Simulation summary

formula	symmetry	case	method	remark	result
solid C12H37B2N5Si2 (SMILES CN(C)B(N[Si](C)(C)C)N(B(N(C)C)N(C)C)[Si](C)(C)C)	-	P21/c phase, molecular solid, 4 formula units in each primitive cell	r2SCAN-D4//rev-vdW-DF2	the same calculation in rev-vdW-DF2 missed its lab check on differences between like compounds	static sublimation energy (no vibrations) 105.0 kJ/mol; sublimation enthalpy at 298 K 101.1 kJ/mol; D4 dispersion part of the static sublimation energy 75.6 kJ/mol
indium gallium oxide (amorphous, 1 In per 5 Ga)	-	O atom (bonded to 1 In and 2 Ga; 3.66 Å from the defect) at an O vacancy (charge 0; the missing O was bonded to 1 In and 2 Ga; nearest metals Ga at 1.5 Å, Ga at 1.7 Å, In at 2.2 Å, Ga at 3.5 Å and Ga at 3.6 Å)	r2SCAN meta-GGA	such values missed their lab check; a learned potential made the glass	quadrupole coupling C_Q of ¹⁷O 6.07 MHz; field-gradient asymmetry η 0.38
surface scission of the Co–CH3NC(CH3)NCH2 bond, Co(CH3NC(CH3)NCH2)* → Co* + CH3NC(CH3)NCH2*, on CoSi2(110) with mixed Co/Si termination	-	-	r2SCAN+rVV10//rev-vdW-DF2	the same calculation in rev-vdW-DF2 missed its lab check; an earlier saddle may be higher	activation barrier from the adsorbed reactant 0.27 eV
a-InGaZnO (In:Ga:Zn = 1:3:6)	-	Zn atom (bonded to 4 O at 1.90 to 2.07 Å), quenched sample no. 6, free of defects	LAK on r2SCAN geometries	such values missed their lab check; a learned potential made the glass	quadrupole coupling C_Q of ⁶⁷Zn -22.4 MHz
alpha-Al2O3	-	complex formed by a silicon-for-aluminum substitution and a silicon-for-aluminum substitution, charge +1, spin 1/2, about C1 symmetry, nucleus: O with 1 Si at 1.73 Å and 3 Al at 1.89 to 2.10 Å, 1.73 Å from the atom with the most spin	r2SCAN on HSE06 geometries	this charge is never the stable one	net spin on the atom (in its Voronoi cell) 0.061 electrons
amorphous In-Ga-Zn oxide (In:Ga:Zn = 2:1:3)	-	Zn atom (bonded to 4 O; 3.04 Å from the defect) at interstitial H (charge +1; as a hydroxyl; nearest metals Ga at 2.2 Å, Zn at 2.4 Å, Zn at 2.6 Å, Ga at 2.9 Å and In at 2.9 Å)	HSE06 on r2SCAN geometries	such values missed their lab check; a learned potential made the glass	quadrupole coupling C_Q of ⁶⁷Zn -19.1 MHz
W2C	P-31m	dissolved Na, chemical-potential range limited by precipitation of the pure elements or by vacancies forming spontaneously, without other compounds as competing phases	r2SCAN meta-GGA	not checked against measurements	equilibrium activation energy of diffusion as an interstitial, from its most stable site (W-rich) 6.16 eV; equilibrium activation energy of diffusion as an interstitial, from its most stable site (C-rich) 6.20 eV
a-InGaZnO (In:Ga:Zn = 4:1:1)	-	O atom (bonded to 4 In; 3.30 Å from the defect) at an O vacancy (charge +2; the missing O was bonded to 3 In and 2 Zn; nearest metals In at 2.3 Å, Zn at 2.5 Å, In at 2.5 Å, Zn at 2.5 Å and In at 2.6 Å)	r2SCAN meta-GGA	such values missed their lab check; a learned potential made the glass; includes a lasting rearrangement of the glass	quadrupole coupling C_Q of ¹⁷O -2.15 MHz; field-gradient asymmetry η 0.87
diamond cubic Si	Fd-3m	complex formed by chromium in an interstitial position and a gold substitutional, charge 0, spin 3/2, about C3v symmetry, nucleus: Au with 4 Si at 2.32 to 2.50 Å and 1 Cr at 2.61 Å, part of the defect, 2.61 Å from the atom with the most spin	DD-PBE0 on HSE06 geometries	may be spin-contaminated; sensitive to the k-mesh	net spin on the atom (in its Voronoi cell) -0.164 electrons
gallium zinc oxide (amorphous, 1 Ga per 2 Zn)	-	O atom (bonded to 1 Ga and 2 Zn; to 1 Ga and 3 Zn without the defect; 3.20 Å from the defect) at an O vacancy holding one H (charge +1; as H on metal; the missing O was bonded to 4 Zn; nearest metals Zn at 1.7 Å, Zn at 1.9 Å, Zn at 2.1 Å, Zn at 2.4 Å and Zn at 3.4 Å)	HSE06 on r2SCAN geometries	such values missed their lab check; a learned potential made the glass	quadrupole coupling C_Q of ¹⁷O 4.99 MHz
MgF2(110)	-	ligand transfer F* + BCl3 → Cl* + BFCl2, which hands Cl to a top Mg atom (originally bonded to 5 F; already with 1 Cl in place of as many F), 1.58 nm² slab cell	ωB97M-V//r2SCAN+rVV10	not checked against measurements; a state may be metastable	reaction energy (from the separated reactants to the separated products, in the surface's lowest form found) -0.39 eV
baddeleyite-type HfO2	-	complex formed by the oxygen vacancy and a niobium-for-hafnium substitution, charge +2, spin 1/2, on the O site with 3 Hf at a mean 2.08 Å, about C1 symmetry, nucleus: Hf with 6 O at 2.02 to 2.21 Å, 3.47 Å from the atom with the most spin	HSE06 hybrid DFT	hardly checked against measurements for such a metal; the isotropic part lacks core polarization	principal ¹⁷⁷Hf hyperfine value (smallest in size) 5.52 MHz; principal ¹⁷⁷Hf hyperfine value (middle in size) 7.69 MHz; principal ¹⁷⁷Hf hyperfine value (largest in size) 22.3 MHz
reaction MoO2(acac)2* + H* → MoO2(acac)* + Hacac* on Mo(321)	-	Hacac: acetylacetone (enol), acac: acetylacetonate	RPBE//rev-vdW-DF2	this method puts whole depositions too far uphill	reaction energy (each species adsorbed separately) -0.47 eV
bond cleavage in HCOOH* to yield CHOH* and O* on Ir(111) with an acetylacetonate adlayer of 1.9 ligands nm⁻²	-	1.61 nm² cell, acac: acetylacetonate	RPBE//rev-vdW-DF2	any barrier to entering the layer is left out	energy of the transition state relative to the gas-phase reactant 1.14 eV
beta-Si3N4	-	osmium-for-silicon substitution, charge +1, spin 1/2, about Cs symmetry, nucleus: N with 2 Si at 1.73 to 1.75 Å and 1 Os at 1.88 Å, 1.88 Å from the atom with the most spin, mean of 2 alike	HSE06 hybrid DFT	-	isotropic ¹⁴N hyperfine coupling a 4.39 MHz; axial ¹⁴N hyperfine coupling b (A∥ = a + 2b) 8.74 MHz; net spin on the atom (in its Voronoi cell) 0.156 electrons; net s spin on the atom (in its PAW sphere) 0.003 electrons; net p spin on the atom (in its PAW sphere) 0.100 electrons
hydroxylated rutile SnO2(110), with 4.7 terminal OH and 4.7 bridging OH per nm²	-	reaction O-InMe(dmp)* + H2O → O-In(OH)(dmp)* + CH4 (co-reactant's ligand exchange; following O-H* + InMe2(dmp) → O-InMe(dmp)* + CH4; the grafted In is bonded to two OH of the surface; dmp = 3-dimethylaminopropyl), 1.29 nm² cell	r2SCAN+rVV10	this method missed its lab check on barriers; a higher saddle may lie on the way; a lower path may exist; sensitive to the slab's thickness	activation barrier (from the adsorbed state) 1.50 eV; transition-state energy (relative to the separated reactants) 0.76 eV; reverse barrier (from the adsorbed products) 1.98 eV
indium zinc oxide (amorphous, 1 In per 5 Zn)	-	Zn atom (bonded to 4 O; 3.36 Å from the defect) at an O vacancy holding one H (charge -1; as H on metal; the missing O was bonded to 4 Zn; nearest metals Zn at 1.7 Å, Zn at 1.8 Å, Zn at 1.9 Å, Zn at 2.1 Å and Zn at 3.2 Å)	r2SCAN meta-GGA	not checked against measurements; a learned potential made the glass; it may ionize in a larger cell; metals trap two of the electrons, and in HSE06 such forms are almost never as stable as charge +1; without the cell's charged background, about 0.2 eV higher per unit of positive charge; with the core hole its sign may differ	initial-state Zn 1s binding-energy shift (relative to its element's mean in the defect-free film) -0.17 eV; initial-state Zn 1s binding-energy shift (relative to the same atom without the defect) -0.05 eV
Cl stripping from SiClN(C(CH3)(NCH(CH3)2))(CH(CH3)2)* to SiN(C(CH3)(NCH(CH3)2))(CH(CH3)2)* + Cl* on NiSi(010) with Ni/Si termination (axes b < a < c)	-	-	r2SCAN+rVV10//rev-vdW-DF2	the same calculation in rev-vdW-DF2 missed its lab check	activation barrier from the adsorbed reactant 0.61 eV
TiB2	P6/mmm	dissolved Zr, rich limits set by the pure elements or spontaneous vacancies, ignoring other compounds	optB86b-vdW on r2SCAN geometries	the same calculation in r2SCAN missed its lab check; may not be converged with the cell's size; this route is in doubt	equilibrium activation energy of diffusion by Ti vacancies, from its most stable site (Ti-rich) 11.50 eV; equilibrium activation energy of diffusion by Ti vacancies, from its most stable site (B-rich) 8.21 eV
wurtzite ZnO(10-10) fluorinated to 11.9 F/nm²	-	In atom (in C2H6In; bonded to 2 C, and to O and F of the surface) of reacted InMe3 (split into C2H6In (on F and O) and CH3 (on Zn)), adsorbate coverage of 0.75 per nm²	HSE06 ΔSCF on r2SCAN+rVV10 geometries	not checked against measurements; the surface is metastable, as it has a lower form; other products may be lower	core-level In 3d5/2 binding-energy shift (relative to In bonded to 3 C in gaseous InMe3) 0.93 eV
crystalline BP (F-43m) containing 3.12 C_P impurities per hundred P sites (1.3×10²¹ cm⁻³)	-	neutral dopants arranged periodically, fixed undoped r2SCAN cell, without spin-orbit interaction	HSE06 on r2SCAN geometries	this method missed its lab check	calculated change in the band gap (undoped host with as many holes in jellium) -0.018 eV; optical effective mass (undoped host with as many holes in jellium) 0.411 m_e; unscreened plasma energy (undoped host with as many holes in jellium) 2.12 eV
diamond(001)-2x1, H-covered except at the site	-	reaction B(CH3)3(g) → B(CH3)2* + CH3* (dissociative adsorption) at the two atoms of one dimer (bare C and bare C), in-plane supercell area 1.01 nm²	transition-state theory on ωB97M-V//r2SCAN+rVV10 with a CCSD(T) cluster correction	r2SCAN+rVV10 missed its lab check on barriers	log10 of the rate of crossing the barrier in s⁻¹ (from the gas at 1 Torr, per free site, 700 °C) -3.1; log10 of the rate of crossing the barrier in s⁻¹ (from the gas at 1 Torr, per free site, 900 °C) -2.6; log10 of the rate of crossing the barrier in s⁻¹ (from the gas at 1 Torr, per free site, 1100 °C) -2.3; log10 of the rate constant of crossing the barrier in s⁻¹ (from the adsorbed state, 700 °C) 6.0; log10 of the rate constant of crossing the barrier in s⁻¹ (from the adsorbed state, 900 °C) 6.7; log10 of the rate constant of crossing the barrier in s⁻¹ (from the adsorbed state, 1100 °C) 7.2
the gas-phase protolysis SiHI2NH2 + NH3 → SiI2(NH2)2 + H2	-	-	ωB97M-V//ωB97X-D3(BJ)	-	Eckart tunneling factor at the highest transition state (100 °C) 7.2; Eckart tunneling factor at the highest transition state (200 °C) 2.9; Eckart tunneling factor at the highest transition state (300 °C) 2; Eckart tunneling factor at the highest transition state (400 °C) 1.6
H at the coincidence interface of Cu(111) with Mo(110)	-	one solute atom per 1.11 nm², matched at 10:8 surface cells, rotated by 5.3°, Mo strained by 0.3% and -1.7%	DFT (PBEsol)	the same calculation in r2SCAN missed its lab check; an idealized interface, with no sites tried inside the Mo; the conductor would break within itself first	Rice-Wang change in the work of separation per solute atom (negative if embrittling) (solute on the Cu fracture surface) -0.28 eV